DFT results

At the PBE+D3(BJ) level, a neutral H interstitial in HfZrSe4 (P-3m1) (24-atom cell, from the pure elements) shows a ΔEf of 0.85 eV.

At the DFT (PBE) level, the neutral Zn_{Mg} defect (site 1 of 2) in ordered Mg0.25Cd0.5Zn0.125Hg0.125Te (#44) (32-atom cell, from the pure elements) shows a ΔEf of 0.92 eV.

At the AM05 level, a neutral Ca interstitial in CaPbB4C4 (I422) (40-atom cell, from the pure elements) (remark: doubtful: it includes the strain energy of another functional's geometry) shows a ΔEf of 1.17 eV.

According to SevenNet-l3i5 (machine-learned potential), the neutral V_{Ta} defect in Ta3Sb (#223) (32-atom cell, Sb-rich) has a ΔEf of 0.83 eV.

At the SevenNet-0 (machine-learned potential) level, the neutral Sc_{i} defect in RbMg4ScAs4 (#10) (30-atom cell, from the pure elements) shows a ΔEf of -1.10 eV.

At the SevenNet-0 (machine-learned potential) level, the neutral S_{i} defect in zinc-blende HgS (32-atom cell, Hg-rich) shows a ΔEf of 1.16 eV.

At the r2SCAN meta-GGA level, the neutral Ni_{Co} defect in CoNi (#166) (32-atom cell, Co-rich) shows a ΔEf of -0.02 eV.

At the DFT (PBEsol) level, the neutral V_{Si} defect (site 9 of 11) in Ge3Si11 (#8) (56-atom cell, Ge-rich) shows a ΔEf of 3.14 eV.

At the DFT (PBE) level, the neutral V_{Au} defect in Au3Cd (#221) (32-atom cell, Cd-rich) (remark: doubtful) shows a ΔEf of 0.20 eV.

At the MS2 level, the neutral V_{Pd} defect in Sr2PdO3 (#71) (under +3.6% of biaxial strain in the (001) plane, 30-atom cell, from the pure elements) (remark: doubtful: it includes the strain energy of another functional's geometry) shows a ΔEf of 2.45 eV.

According to PET-OMat-S (machine-learned potential), the neutral V_{Si} defect (site 1 of 7) in ordered Ge0.125Si0.875 (#12) (32-atom cell, Ge-rich) (remark: doubtful: the cell, or its vacuum, may be too small for this result) has a ΔEf of 3.03 eV.

At the DFT-LDA level, a neutral Ga-on-As antisite (site 3 of 4) in GaB5As6 (Pmm2) (24-atom cell, from the pure elements) (remark: doubtful) shows a ΔEf of 2.00 eV.

At the MACE-MPA-0 (machine-learned potential) level, a neutral Sn-on-S antisite (next to 3 Sn) in HfSnS2Se2 (P3m1) (24-atom cell, from the pure elements) (remark: doubtful: it includes the strain energy of another functional's geometry) shows a ΔEf of 1.93 eV.

At the SevenNet-l3i5 (machine-learned potential) level, the neutral Zr_{Hf} defect (site 4 of 4) in ZrHf2N4 (#6) (28-atom cell, from the pure elements) shows a ΔEf of 0.45 eV.

According to RPBE, the neutral Mo_{Ta} defect in ordered Nb0.5Ta0.5Mo (#139) (under -3% of biaxial strain in the (001) plane, 32-atom cell, from the pure elements) (remark: doubtful: it includes the strain energy of another functional's geometry) has a ΔEf of -0.09 eV.

At the PET-OMAD-S (machine-learned potential) level, a neutral C vacancy (site 1 of 3) in Hf3ZrC4 (Pmmm) (32-atom cell, from the pure elements) shows a ΔEf of 1.43 eV.

According to SevenNet-l3i5 (machine-learned potential), a neutral K vacancy in K2TaNbO6 (Fm-3m) (30-atom cell, from the pure elements) has a ΔEf of 3.98 eV.

According to SevenNet-l3i5 (machine-learned potential), the neutral V_{Ga} defect (site 1 of 2) in InGa2Al3N6 (#156) (36-atom cell, from the pure elements) has a ΔEf of 6.81 eV.

According to DFT (PBE), a neutral S vacancy in Bi2O2S (I4/mmm) (25-atom cell, from the pure elements) (remark: doubtful: it includes the strain energy of another functional's geometry) has a ΔEf of 2.49 eV.

At the MACE-MPA-0+D3(BJ) (machine-learned potential) level, the neutral V_{N} defect in ordered Al0.75In0.25N (#215) (32-atom cell, from the pure elements) shows a ΔEf of 3.56 eV.

According to MACE-MPA-0 (machine-learned potential), the neutral V_{Si} defect (site 3 of 10) in Ge2Si5 (#8) (42-atom cell, Si-rich) has a ΔEf of 2.57 eV.

According to MACE-MPA-0 (machine-learned potential), the neutral Hf_{Zr} defect in ordered Hf0.25Ti0.25Zr0.5O2 (#121) (48-atom cell, from the pure elements) has a ΔEf of -0.59 eV.

At the r2SCAN meta-GGA level, the neutral Fe_{Ag} defect in Fe3Ag (#221) (32-atom cell, Fe-rich) shows a ΔEf of 0.41 eV.

According to r²SCAN+rVV10, a neutral S vacancy (next to 1 Ge and 2 Sn) in SnGeSSe (Pm) (32-atom cell, from the pure elements) has a ΔEf of 2.60 eV.